| formula | symmetry | system | functional | remark | result |
|---|---|---|---|---|---|
| CTa | Fm-3m | scandium diffusion by exchange with a vacancy, on Ta's site, paired with a vacancy of Ta | optB86b-vdW on r²SCAN geometries | not checked against measurements; a saddle isn't fully relaxed; activation energies built on it missed their lab check | 3D migration barrier 5.69 eV; energy of the highest solute–vacancy exchange transition state above the lowest-energy solute–vacancy pair 4.80 eV |
| NV2 | P-31m | molybdenum diffusion by exchange with a vacancy, on V's site, paired with a vacancy of V | RPBE on r²SCAN geometries | not checked against measurements; a lower path may be missing; activation energies built on it missed their lab check | migration barrier within the (001) plane 2.57 eV; upper bound on the 3D migration barrier 3.11 eV; energy of the highest solute–vacancy exchange transition state above the lowest-energy solute–vacancy pair 2.50 eV |
| MoP | P-6m2 | beryllium diffusion by exchange with a vacancy, on Mo's site, paired with a vacancy of Mo | PBEsol on r²SCAN geometries | not checked against measurements; a structure wasn't relaxed in its final electronic state; an upper bound; activation energies built on it missed their lab check | migration barrier within the (001) plane 3.97 eV; upper bound on the 3D migration barrier 4.24 eV; energy of the highest solute–vacancy exchange transition state above the lowest-energy solute–vacancy pair 3.01 eV |
| diffusion of the pair of substitutional W and a vacancy on Al sites along the Σ5 (310)[001] symmetric tilt grain boundary in CsCl-type IrAl | - | - | r2SCAN meta-GGA | not checked against measurements | energy barrier to migration along [1-30] 5.47 eV |
| B2Ti | P6/mmm | chromium diffusion by exchange with a vacancy, on Ti's site, paired with a vacancy of Ti | PBEsol on r²SCAN geometries | not checked against measurements; activation energies built on it missed their lab check | migration barrier within the (001) plane 5.95 eV; upper bound on the 3D migration barrier 8.95 eV; energy of the highest solute–vacancy exchange transition state above the lowest-energy solute–vacancy pair 5.54 eV |
| interstitial C transport along the Σ3 (112)[1-10] symmetric tilt grain boundary of CsCl-prototype RhAl | - | - | DFT (PBEsol) | not checked against measurements | energy barrier to migration along [1-10] 1.56 eV; energy barrier to migration along [11-1] 1.58 eV; lowest-direction migration energy relative to bulk 1.03 eV; migration barrier in the easiest direction minus the bulk's, plus the segregation energy -0.88 eV |
| diffusion of the interstitial B along the coincidence interface of Al-terminated θ-CuAl2(001) with O-terminated α-quartz SiO2(0001) | - | matched at 3:5 surface cells, rotated by 15°, SiO2 strained by 3.5% and -0.4% | RPBE | the same calculation in r2SCAN missed its lab check; an idealized interface; some host atoms leave their sites in the lowest form | energy barrier to migration along [010] 1.28 eV; energy barrier to migration along [-100] 1.28 eV; lowest-direction migration energy relative to bulk 1.03 eV; migration barrier in the easiest direction minus the bulk's, plus the segregation energy 0.26 eV |
| O4SiZr | I4_1/amd | Cl_i diffusion, path: the lowest for long-range travel along one line, charge +1 | r2SCAN meta-GGA | not checked against measurements | migration barrier 0.27 eV |
| diffusion of the pair of substitutional O and a vacancy on N sites along the Σ5 (210)[001] symmetric tilt grain boundary in rock-salt TiN | - | - | r2SCAN meta-GGA | not checked against measurements | energy barrier to migration along [001] 2.42 eV; energy barrier to migration along [1-20] 2.89 eV; lowest-direction migration energy relative to bulk -0.99 eV; migration barrier in the easiest direction minus the bulk's, plus the segregation energy -1.30 eV |
| RuAl | Pm-3m | Be migration by the vacancy mechanism, on Al's site, paired with a vacancy of Al | PBEsol on r²SCAN geometries | not checked against measurements; an upper bound; activation energies built on it missed their lab check | 3D migration barrier 3.11 eV; energy of the highest solute–vacancy exchange transition state above the lowest-energy solute–vacancy pair 2.61 eV |
| N3Nb4 | I4/mmm | Na_i diffusion | PBEsol on r²SCAN geometries | not checked against measurements | migration barrier within the (001) plane 2.77 eV; upper bound on the 3D migration barrier 3.66 eV; solution energy at the highest saddle point, relative to bulk Na 10.27 eV |
| CoSi2 | Fm-3m | Pd_i diffusion | RPBE on r²SCAN geometries | not checked against measurements; a structure wasn't relaxed in its final electronic state | 3D migration barrier 2.55 eV; solution energy at the highest saddle point, relative to bulk Pd 2.54 eV; true interstitial energy above the ground-state configuration on a host lattice site 0.48 eV; migration barrier for purely interstitial diffusion, without occupying a host lattice site 3.78 eV |
| zinc-blende AsGa | - | Mo_i diffusion, path: the lowest for long-range travel, charge 0 | DFT (PBEsol) | a change of spin could lower the barrier | migration barrier 1.64 eV |
| MoSi2 | I4/mmm | Os_i diffusion | optB86b-vdW on r²SCAN geometries | not checked against measurements | migration barrier within the (001) plane 2.14 eV; 3D migration barrier 2.57 eV |
| B2Ta | P6/mmm | Rh_i diffusion | RPBE on r²SCAN geometries | not checked against measurements | migration barrier within the (001) plane 4.12 eV; upper bound on the 3D migration barrier 4.21 eV; solution energy at the highest saddle point, relative to bulk Rh 9.45 eV; true interstitial energy above the ground-state configuration on a host lattice site 3.94 eV; migration barrier for purely interstitial diffusion, without occupying a host lattice site 0.19 eV |
| CaF2 | Fm-3m | Si migration by the interstitial mechanism, path: the lowest for long-range travel, charge 0 | DFT (PBEsol) | not checked against measurements | migration barrier 0.56 eV |
| Si adatom on Ni/Si-terminated δ-Ni2Si(101) | - | ideal cut, lowest-energy termination | r2SCAN meta-GGA | this method missed its lab check on pure metals' adatoms | migration energy barrier in the [010] direction 0.78 eV; diffusion activation energy parallel to [010], including the defect formation energy, for the stoichiometric crystal at 300 °C 1.04 eV |
| NiSi2 | Fm-3m | lithium diffusion by exchange with a vacancy, on Si's site, paired with a vacancy of Si | optB86b-vdW on r²SCAN geometries | not checked against measurements; an upper bound; activation energies built on it missed their lab check | 3D migration barrier 1.24 eV; energy of the highest solute–vacancy exchange transition state above the lowest-energy solute–vacancy pair 0.68 eV |
| diffusion of the pair of substitutional B and a vacancy on Si sites along the (112)[1-10] symmetric tilt grain boundary in C11b WSi2 | - | - | DFT (PBEsol) | not checked against measurements; a lower path may exist | energy barrier to migration along [11-1] 3.02 eV; lowest-direction migration energy relative to bulk 2.34 eV; migration barrier in the easiest direction minus the bulk's, plus the segregation energy -0.91 eV |
| Si2Zr | Cmcm | Mg_i diffusion, axes c < a < b | RPBE on r²SCAN geometries | not checked against measurements | migration barrier within the (010) plane 1.13 eV; 3D migration barrier 1.72 eV; solution energy at the highest saddle point, relative to bulk Mg 4.39 eV |
| diffusion of the Si self-interstitial along the coincidence interface of C54 TiSi2(001) with Ti-terminated TiN(111) | - | matched at 7:19 surface cells, rotated by 4.2°, TiN strained by -3.1% and -3.6%, with a the shortest axis and c the longest | RPBE | the same calculation in r2SCAN missed its lab check; an idealized interface; the host has moments that may be an artifact; not relaxed in its magnetic state; may depend on the cell's width; the interface was relaxed in a higher electronic state | energy barrier to migration along [110] 1.16 eV; Ea for in-plane migration perpendicular to [110] 1.16 eV; lowest-direction migration energy relative to bulk 1.08 eV; migration barrier in the easiest direction minus the bulk's, plus the segregation energy -1.26 eV |
| CMo | P-6m2 | gallium diffusion by exchange with a vacancy, on Mo's site, paired with a vacancy of Mo | RPBE on r²SCAN geometries | not checked against measurements; activation energies built on it missed their lab check | migration barrier within the (001) plane 2.90 eV; upper bound on the 3D migration barrier 3.60 eV; energy of the highest solute–vacancy exchange transition state above the lowest-energy solute–vacancy pair 1.08 eV |
| AlCV2 | P6_3/mmc | iron diffusion by exchange with a vacancy, on Al's site, paired with a vacancy of Al | RPBE on r²SCAN geometries | not checked against measurements; activation energies built on it missed their lab check | migration barrier within the (001) plane 0.87 eV; energy of the highest solute–vacancy exchange transition state above the lowest-energy solute–vacancy pair 0.87 eV |
| RuTi | Pm-3m | lanthanum diffusion by exchange with a vacancy, starting from La on Ru's site and a vacancy of Ru, whose lowest pair has La moved to Ti's site | optB86b-vdW on r²SCAN geometries | not checked against measurements; a structure wasn't relaxed in its final electronic state; an upper bound; activation energies built on it missed their lab check | 3D migration barrier 4.42 eV; energy of the highest solute–vacancy exchange transition state above the lowest-energy solute–vacancy pair 2.54 eV |